DFT results

Compound & Theory & Remark & Thermodynamic threshold energy at 0 K [eV] \\
\hline
gas-phase ion-pair formation e⁻ + IrMe2 → IrMe⁺ + CH3⁻ + e⁻ & B2GP-PLYP-D3(BJ)//ωB97X-D3(BJ) & not checked against measurements & 11.02 \\
the gas-phase ion-pair formation e⁻ + SiF4(NMe3) → SiF4⁻ + NMe3⁺ + e⁻ & PBE0-D3(BJ)//ωB97X-D3(BJ) & not checked against measurements & 8.27 \\
dissociative electron attachment to gas-phase HfO$_2$ yielding O⁻ and HfO & B2GP-PLYP-D3(BJ)//ωB97X-D3(BJ) & not checked against measurements & 4.06 \\
ion-pair production in the gas phase (e + RuH(CO) → Ru(CO)⁺ + H⁻ + e) & ωB97M-V//ωB97X-D3(BJ) & not checked against measurements & 9.43 \\
dissociative electron attachment to gas-phase SiHBr$_3$ yielding H⁻ and SiBr$_3$ & ωB97M-V//ωB97X-D3(BJ) & not checked against measurements & 2.99 \\
gas-phase electron-impact dissociative ionization e + CHCl$_2$I → CCl$_2$I⁺ + H + 2e & CCSD(T)//ωB97X-D3(BJ) & - & 11.73 \\
dissociative electron attachment to gas-phase SnOBr yielding O⁻ and SnBr & PBE0-D3(BJ)//ωB97X-D3(BJ) & not checked against measurements & 1.97 \\
the gas-phase dissociative ionization e⁻ + TaOBr → TaBr⁺ + O + 2 e⁻ & PBE0-D3(BJ)//ωB97X-D3(BJ) & not checked against measurements; a ground state's spin is unsure & 15.18 \\
the gas-phase ion-pair formation e⁻ + BFCl → BCl⁺ + F⁻ + e⁻ & PBE0-D3(BJ)//ωB97X-D3(BJ) & not checked against measurements & 12.07 \\
gas-phase dissociative ionization e⁻ + MoCl2(OMe) → MoCl2⁺ + OCH3 + 2 e⁻ & CCSD(T)//ωB97X-D3(BJ) & not checked against measurements & 12.56 \\
ion-pair production in the gas phase (e + ZrCl(NH$_2$)$_2$ → Zr(NH$_2$)$_2$⁺ + Cl⁻ + e) & B2GP-PLYP-D3(BJ)//ωB97X-D3(BJ) & not checked against measurements & 7.96 \\
gas-phase dissociative electron attachment e⁻ + MoO(OMe)2 → MoO(OMe)⁻ + OCH3 & PBE0-D3(BJ)//ωB97X-D3(BJ) & not checked against measurements; a ground state's spin is unsure & 2.78 \\
capture of a free electron by vapor-phase MoCl(CO) with dissociation to MoCl⁻ + CO & CCSD(T)//ωB97X-D3(BJ) & not checked against measurements; a ground state's spin is unsure & 0.18 \\
gas-phase dissociative ionization e⁻ + GeMeI3 → GeI3⁺ + CH3 + 2 e⁻ & PBE0-D3(BJ)//ωB97X-D3(BJ) & not checked against measurements & 10.49 \\
the gas-phase dissociative ionization e⁻ + La(OH)2 → La(OH)⁺ + OH + 2 e⁻ & PBE0-D3(BJ)//ωB97X-D3(BJ) & not checked against measurements & 10.44 \\
gas-phase CoCl$_2$⁺ production via e⁻ + CoCl$_2$(NH$_2$) → CoCl$_2$⁺ + NH$_2$ + 2e⁻ & PBE0-D3(BJ)//ωB97X-D3(BJ) & not checked against measurements & 11.88 \\